## monoclinic Au1 In1 Ni4 (C2/m)
r2SCAN results
density of states within about 0.2 eV of the Fermi level: 1.198 states/eV per atom

## Ba2TcO4 (I4/mmm)
LAK results
density of states within about 0.2 eV of the Fermi level: 0.377 states/eV per atom

## hexagonal Ga4 Ta1 Zr1 (P6/mmm)
HSE12 results
density of states within about 0.2 eV of the Fermi level: 0.624 states/eV per atom

## Ir2Ni (P-3m1), +1.5% biaxial strain in the (11-20) plane
WC results
density of states within about 0.2 eV of the Fermi level: 1.370 states/eV per atom
mean Fermi velocity: 3.754 10⁵ m/s

## tetragonal Co4 Fe1 Re5 (P4/mmm)
rev-vdW-DF2+SOC results
remark: doubtful
density of states within about 0.2 eV of the Fermi level: 1.370 states/eV per atom
largest spin moment on one atom: 1.637 μB
largest orbital moment on one atom, in size: 0.134 μB

## ErIrSi3 (I4mm)
r2SCAN results
density of states within about 0.2 eV of the Fermi level: 1.102 states/eV per atom
spin polarisation near the Fermi level: -79.25 %
largest spin moment on one atom: 2.566 μB

## tetragonal Re8 V1 (I4/mmm)
r2SCAN results
density of states within about 0.2 eV of the Fermi level: 0.882 states/eV per atom

## Mn2MoS4Se2 (P3m1)
vdW-DF-cx results
density of states within about 0.2 eV of the Fermi level: 0.409 states/eV per atom
spin polarisation near the Fermi level: 75.66 %
largest spin moment on one atom: 1.210 μB

## tetragonal Pt1 Ta8 (I4/mmm)
r²SCAN+D3(BJ)-ATM results
density of states within about 0.2 eV of the Fermi level: 0.664 states/eV per atom

## beta-WB (Cmcm)
PBEsol results
density of states within about 0.2 eV of the Fermi level: 0.400 states/eV per atom
mean Fermi velocity: 6.576 10⁵ m/s

## trigonal Mo2 S1 Se5 Ti1 (P3m1)
HSE06 results
remark: doubtful
density of states within about 0.2 eV of the Fermi level: 0.254 states/eV per atom

## MoOBr2 (C2/m), +3.6% biaxial strain in the (100) plane, other dimensions held
LDA results
density of states within about 0.2 eV of the Fermi level: 0.417 states/eV per atom
energy relative to the unstrained cell: 47.39 meV/atom
mean in-plane stress, positive in tension: 9.381 GPa

## tetragonal Co5 Mn1 Pt4 (P4/m)
PBEsol+SOC results
density of states within about 0.2 eV of the Fermi level: 1.398 states/eV per atom
largest spin moment on one atom: 2.999 μB
largest orbital moment on one atom, in size: 0.096 μB

## monoclinic Co2 Sc1 Ti4 Y1 (Pm)
SOGGA11 results
remark: doubtful: the average over energy may be far from the value at the Fermi level itself, and can even change the other way
density of states within about 0.2 eV of the Fermi level: 1.307 states/eV per atom

## cubic Co1 Hf1 Ni1 Zr1 (F-43m)
PBEsol results
density of states within about 0.2 eV of the Fermi level: 1.001 states/eV per atom
mean Fermi velocity: 3.692 10⁵ m/s
shear modulus (Hill average): 42.57 GPa
Young's modulus (Hill average): 117.7 GPa
elastic constant C11: 221.0 GPa
elastic constant C12: 138.1 GPa

## CoRu2Ag (P4/mmm)
PBEsol results
density of states within about 0.2 eV of the Fermi level: 1.304 states/eV per atom
mean Fermi velocity: 3.105 10⁵ m/s
spin polarisation near the Fermi level: -16.64 %
largest spin moment on one atom: 0.713 μB
orbital moment of the most magnetic element: 0.025 μB